Calculated properties

| Formula | Symmetry | System | Functional | Remark | Result | lab value |
|---|---|---|---|---|---|---|
| MnCoPdNi | Pmm2 | +2% biaxial strain in the (010) plane | DFT-PBE | - | volume 13.0 Å^3/atom | - |
| HfTaNb₂N₄ | No. 156 | - | DFT-r2SCAN | - | ΔH_f -1.42 eV atom⁻¹ | - |
| GaAlSb2 | R3m | - | MACE-MPA-0 (machine-learned potential) | - | volume 29.9 Å^3/atom | - |
| VGeO₄ | No. 65 | using the MnGeO₄ cell parameters | DFT-PBE | - | mean nearest-neighbour distance 1.906 angstrom; avg. NN distance at the V site (6 neighbors) 1.922 angstrom | - |
| ordered NbSnS₂.₅Se₁.₅ | No. 8 | - | DFT (LDA) | - | ΔH_f -0.75 eV atom⁻¹ | - |
| YIn₂Al₂N₅ | No. 8 | - | DFT-PBE | - | density 5.242 g/cm^3; mean nearest-neighbour distance 1.998 angstrom; a-axis length 11.40 angstrom; length of lattice vector b 3.398 angstrom; c lattice constant 8.419 angstrom; conventional-cell β 120.8 degrees | - |
| h-boron nitride | No. 194 | -3% (0001) biaxial strain | PBE+rVV10L | - | strain energy E_s 59.37 meV atom⁻¹; average in-plane stress (σ_xx + σ_yy)/2 (tensile > 0) -36.07 GPa | - |
| ordered Ta₀.₆Nb₀.₄C | No. 166 | -1% (0001) biaxial strain | DFT-PBEsol | - | DOS near E_F (about ±0.2 eV) 0.328 states/eV per atom; strain energy E_s 4.561 meV atom⁻¹; average in-plane stress (σ_xx + σ_yy)/2 (tensile > 0) -6.655 GPa | - |
| ordered Sc₀.₅Al₀.₅N | No. 12 | +1.6% (010) biaxial strain, out-of-plane dimension fixed | DFT-PBE | - | calculated band gap E_g 0.82 eV | - |
| ordered Si₀.₅Ge₀.₅ | No. 8 | - | GFN1-xTB (tight binding) | - | volume 23.2 Å^3/atom | - |
| hafnium disulfide | - | 2D sheet, under an in-plane biaxial strain of -1.5% | DFT-r2SCAN | - | lowest zone-center optical phonon frequency (negative if imaginary) 159.7 cm-1 | - |
| ZrIrSi₂ | No. 26 | - | DFT (LDA) | - | volume 15.6 Å^3/atom | - |
| IrIn6Si2O8 | Fm-3m | -2.4% biaxial strain in the (001) plane | DFT-PBE | - | density 6.900 g/cm^3; mean nearest-neighbour distance 1.981 angstrom; minimum first-shell distance around In 2.369 angstrom; maximum first-shell In–neighbour separation r_max 2.553 angstrom; (001) out-of-plane strain 3.124 % | - |
| Sn2HfNbO6 | P4/mmm | - | DFT-PBEsol | - | DOS near E_F (about ±0.2 eV) 0.337 states/eV per atom | - |
| Zn₂CdO₃ | No. 36 | +3% (001) biaxial strain | DFT-PBE | - | a-axis length 10.54 angstrom; length of lattice vector b 6.079 angstrom; c lattice constant 5.229 angstrom; density 5.772 g/cm^3; mean nearest-neighbour distance 2.056 angstrom; minimum first-shell distance around O 2.014 angstrom | - |
| Au7Cu | C2/m | +3% biaxial strain in the (100) plane, other dimensions held | DFT (LDA) | doubtful: the k-mesh, or the interpolation on it, may be too coarse | DOS near E_F (about ±0.2 eV) 0.260 states/eV per atom | - |
| ScB₃N₄ | No. 25 | - | rev-vdW-DF2 | - | ΔH_f -0.59 eV atom⁻¹ | - |
| TaTiRu2 | P4/mmm | -3% biaxial strain in the (100) plane | DFT-PBEsol | - | c lattice constant 6.067 angstrom; density 12.32 g/cm^3; mean nearest-neighbour distance 2.653 angstrom; minimum first-shell distance around Ti 2.641 angstrom; maximum first-shell Ti–neighbour separation r_max 2.641 angstrom; (100) out-of-plane strain 4.520 % | - |
| ordered W₀.₈₇₅Mo₀.₁₂₅ | No. 115 | +1.6% uniaxial deformation along [001] | DFT-PBE | - | ⟨ε_⊥⟩ -0.308 % | - |
| chalcopyrite zinc silicon phosphide | - | - | DFT-PBEsol | doubtful | average high-frequency dielectric constant 10.79; directionally averaged long-wavelength refractive index 3.285 | electronic permittivity = 9.26 (in the basal plane, 300 K, infrared reflectivity), refractive index = 3.06 (at 900 nm, in the basal plane, 300 K) |
| Si3GeSn2 | Imm2 | +2% biaxial strain in the (001) plane | DFT-PBE | - | strain energy E_s 6.270 meV atom⁻¹; average in-plane stress (σ_xx + σ_yy)/2 (tensile > 0) 1.991 GPa | - |
| Ba2ZrTiO6 | P4mm | +3% biaxial strain in the (001) plane | DFT-PBEsol | - | strain energy E_s 23.49 meV atom⁻¹; average in-plane stress (σ_xx + σ_yy)/2 (tensile > 0) 8.925 GPa | - |
| Li₃YV₄O₁₂ | No. 1 | - | DFT-r2SCAN | - | largest local spin magnetic moment μ_spin 0.910 μB | - |
| In₃P₂As | No. 9 | +1% uniaxial deformation along [001] | GFN1-xTB (tight binding) | - | volume 27.1 Å^3/atom | - |